Simulation summary

* intermetallic Zr4TiIn3 (I4/mmm, no. 139), (100) surface plane, thickness t = 8.7 Å: HSE03 work function 3.80 eV
* BaTiNiAs2 (barium titanium nickel arsenide) (I-4m2, no. 119), (100) surface plane, thickness t = 6.0 Å: HSE (remark: doubtful: the k-mesh, or the interpolation on it, may be too coarse) work function 3.70 eV
* Sr3MgIn2 (P4/mmm), (110) surface, 11.5 Å film: N12 work function 2.58 eV
* SnHg3Se4 (tin mercury selenide) (I-42m, no. 121), (100) surface plane, thickness t = 9.4 Å: WC work function 4.10 eV
* intermetallic Ta2NbWRu2 (Cmmm, no. 65), (100) surface plane, thickness t = 8.9 Å: HISS work function 4.76 eV
* intermetallic SrNiGa3 (I4mm, no. 107), (100) surface plane, thickness t = 8.5 Å: HSE work function 3.71 eV
* MoSi2-type Au2Al (I4/mmm, no. 139), (101) surface plane, thickness t = 12.4 Å: vdW-DF work function 4.51 eV
* intermetallic Pd2CuIn4 (R-3m, no. 166), (10-11) surface plane, thickness t = 10.9 Å: r²SCAN work function 3.99 eV
* Pd3AuIn (Cmcm), (100) surface, 9.2 Å film: GGA-PBEsol work function 4.96 eV
* intermetallic HfCu2 (P6/mmm, no. 191), (10-11) surface plane, thickness t = 15.6 Å: HLE17 work function 4.47 eV
* MnFe2Ga (Immm), (010) surface, 10.0 Å film: r²SCAN work function 4.33 eV
* ScB4 (scandium boride) (P4/mbm, no. 127), (100) surface plane, thickness t = 13.8 Å: GGA-PBEsol work function 4.34 eV
* intermetallic Pd2AuZn, film, in (110) orientation,, thickness ~9 Å, Mg replacing the outermost Au atoms: HSE03 (remark: doubtful) work function 4.08 eV
* ordered MoS0.5Se0.5Te, neutral Mo vacancy (next to 1 S, 2 Se and 3 Te) in a sheet, supercell of 36 atoms: DFT-LDA (remark: doubtful) work function 4.89 eV
* ε-Ag3Sn, (100) surface plane, thickness t = 7.2 Å: r²SCAN work function 4.44 eV
* intermetallic Mg2Pd2Ga3 (C2/m, no. 12), (001) surface plane, thickness t = 12.4 Å: WC work function 4.00 eV